Calculated properties

Calculations on orthorhombic CeGeLaSi [Amm2, No. 38] with r2SCAN yield an occupation n_4f per Ce atom of 1.1, a centre of gravity of the occupied Ce 4f states with respect to the Fermi energy of -0.41 eV, an occupation n_4s per Ge atom of 1.3, a centre of gravity of the occupied Ge 4s states with respect to the Fermi energy of -8.40 eV, an occupation n_4p per Ge atom of 2.7 and a centre of gravity of the occupied Ge 4p states with respect to the Fermi energy of -2.38 eV.

With r2SCAN, we obtain for trigonal NiTi [P-3, No. 147] an occupation n_3d per Ti atom of 3.0, a centre of gravity of the occupied Ti 3d states with respect to the Fermi energy of -2.14 eV, an occupation n_3d per Ni atom of 8.8 and a centre of gravity of the occupied Ni 3d states with respect to the Fermi energy of -2.47 eV.

With r2SCAN, we obtain for tetragonal Fe19GaN5 [P4/m, No. 83] an occupation n_3d per Fe atom of 6.6, a centre of gravity of the occupied Fe 3d states with respect to the Fermi energy of -3.00 eV, an occupation n_4s per Ga atom of 1.3, a centre of gravity of the occupied Ga 4s states with respect to the Fermi energy of -7.85 eV, an occupation n_4p per Ga atom of 2.7 and a centre of gravity of the occupied Ga 4p states with respect to the Fermi energy of -3.89 eV.

Calculations on monoclinic FRbSe2U [P21/m, No. 11] with r2SCAN+rVV10 yield an occupation n_4p per Rb atom of 6.0, a DOS-weighted average of E − E_VBM over occupied Rb 4p states of -10.98 eV, an occupation n_6d per U atom of 1.8, a DOS-weighted average of E − E_VBM over occupied U 6d states of -3.28 eV, an occupation n_5f per U atom of 2.8 and a DOS-weighted average of E − E_VBM over occupied U 5f states of -0.96 eV.

With r2SCAN+U, we obtain for monoclinic CeCsO12P4 [P21, No. 4] an occupation n_3p per P atom of 1.0, a DOS-weighted average of E − E_VBM over occupied P 3p states of -7.62 eV, an occupation n_2p per O atom of 4.8 and a DOS-weighted average of E − E_VBM over occupied O 2p states of -5.37 eV.

With r2SCAN+rVV10, we obtain for monoclinic GeO3Sn [P21/c, No. 14] an occupation n_5s per Sn atom of 1.7, a DOS-weighted average of E − E_VBM over occupied Sn 5s states of -3.91 eV, an occupation n_5p per Sn atom of 1.1, a DOS-weighted average of E − E_VBM over occupied Sn 5p states of -3.09 eV, an occupation n_4s per Ge atom of 0.5 and a DOS-weighted average of E − E_VBM over occupied Ge 4s states of -8.79 eV.

Calculations on Sc2IrAg [Fm-3m] with r2SCAN yield an occupation n_3d per Sc atom of 1.9, a centre of gravity of the occupied Sc 3d states with respect to the Fermi energy of -2.42 eV, an occupation n_5d per Ir atom of 8.1, a centre of gravity of the occupied Ir 5d states with respect to the Fermi energy of -2.83 eV, an occupation n_4d per Ag atom of 9.7 and a centre of gravity of the occupied Ag 4d states with respect to the Fermi energy of -5.76 eV.

With r2SCAN, we obtain for orthorhombic AuBi3O7 [C2221, No. 20] an occupation n_2p per O atom of 4.9 and a centre of gravity of the occupied O 2p states with respect to the Fermi energy of -3.23 eV.

With r2SCAN, we obtain for trigonal BaCa4Sr2 [P3m1, No. 156] an occupation n_5p per Ba atom of 6.0 and a centre of gravity of the occupied Ba 5p states with respect to the Fermi energy of -14.41 eV.

Calculations on monoclinic NiPt5Te12 [C2/m, No. 12] with r2SCAN+rVV10 yield an occupation n_5p per Te atom of 4.1 and a centre of gravity of the occupied Te 5p states with respect to the Fermi energy of -3.67 eV.

Calculations on monoclinic PbRbTe3Y [P21/m, No. 11] with r2SCAN+rVV10 yield an occupation n_5s per Te atom of 1.8, a DOS-weighted average of E − E_VBM over occupied Te 5s states of -10.34 eV, an occupation n_5p per Te atom of 4.6 and a DOS-weighted average of E − E_VBM over occupied Te 5p states of -1.79 eV.

Calculations on trigonal O6SnSrTe [P-31c, No. 163] with r2SCAN yield an occupation n_5s per Sn atom of 0.7, a DOS-weighted average of E − E_VBM over occupied Sn 5s states of -5.86 eV, an occupation n_5p per Sn atom of 0.9, a DOS-weighted average of E − E_VBM over occupied Sn 5p states of -3.36 eV, an occupation n_5s per Te atom of 0.7 and a DOS-weighted average of E − E_VBM over occupied Te 5s states of -8.85 eV.